First-principles data

Within r2SCAN, Ag5Cu2Au (space group Amm2) is found to have a ρ_calc of 11.19 g/cc, a mean nearest-neighbor separation of 2.698 Å, a lattice parameter a of 5.852 Å, a b-axis lattice constant of 5.828 Å and a c-axis length of 15.03 Å. Within PBEsol, VPdPt (space group Fmm2, #42) is found to have a mean atomic volume of 14.0 A^3/atom. Within r2SCAN, ZnSnCl6 (space group P312) (remark: without LO-TO splitting) is found to have a highest optical phonon frequency at Γ of 309 cm⁻¹. Within PBEsol, VC (space group P-6m2) is found to have a bulk modulus B_0 of 290 GPa. RhAgP₂O₈ (space group C2/m, #12) was studied in PBEsol+SOC, where its magnetic moment per atom equals 0.03 μB/atom. Zr₃PO (space group R3̄, #148) (R3̄-ordered, unlike-pair fraction 25%) was studied in SevenNet-l3i5 (machine-learned potential), where its mean atomic volume equals 17.5 A^3/atom. B₂S₂O₉ (space group C2, #5) ((001) biaxial strain, ε_∥ = +1.5%, ε_⊥ = 0) was studied in r2SCANh, where its computed bandgap equals 8.82 eV. Within r2SCAN, Al3SbAs2 (space group P-3m1) (P-3m1 order with 33% unlike pairs) is found to have a mean atomic volume of 19.9 A^3/atom. Hf2Ta5 (space group I4/mmm) was studied in MACE-MPA-0 (machine-learned potential), where its mean atomic volume equals 19.4 A^3/atom. Within r2SCAN, CsRb₂CdF₅ (space group Immm, #71) is found to have a mean atomic volume of 20.9 A^3/atom. GdAu₃Pb₆ (space group Cmcm, #63) was studied in PBE+U, where its largest single-site spin moment (m_max) equals 7.100 μB. Ca₃HgO (space group Pm3̄m, #221) (in the Ca₃ZnO lattice) was studied in r2SCAN, where its electronic density of states near the Fermi level (within about 0.2 eV) equals 0.534 states/eV per atom and its elastic modulus C44 equals 45.93 GPa. KTlCdSnSe₄ (space group I222, #23) was studied in PBEsol, where its formation enthalpy equals -0.62 eV/atom. Within PBEsol, Fe₆Cu₃PdMn₂ (space group P4/mmm, #123) (remark: doubtful) is found to have a formation enthalpy of 0.11 eV/atom. In₂Se (space group Pnnm, #58) (at 4 gigapascals) was studied in r2SCAN, where its largest Se–ligand distance in the first coordination shell equals 3.082 Å and its volume strain ε_V equals -9.402 %. SrP₆ (space group Fddd, #70) was studied in PBEsol (remark: without LO-TO splitting), where its highest optical phonon frequency at Γ equals 435 cm⁻¹.